Computed values

| Compound | Symmetry | Theory | Mean Bader basin volume (Tl) [Å³] | Mean Bader basin volume (Ag) [Å³] | Mean Bader basin volume (U) [Å³] | Mean Bader basin volume (Se) [Å³] |
|---|---|---|---|---|---|---|
| Tl2AgUSe4 | P2/m | r2SCAN+rVV10 | 29.2 | 19.6 | 20.1 | 29.4 |